{"compound": "B/Ge(100)-p(2×2) (single adatom, clean surface with buckled dimers)", "method": "r2SCAN+rVV10", "remark": "a lower site may have been missed; the adatom is metastable, as it's lower once it enters or rearranges the surface", "minimum adatom–Ge distance in the ground-state adsorption geometry [Å]": 1.99, "vertical distance above the outermost atom of the clean surface, at the minimum-energy site [Å]": 0.13, "net Bader charge at the lowest-energy adsorption site [e]": -0.35, "unsigned Hirshfeld spin moment of the adatom in its ground-state adsorption site [μ_B]": 0.04}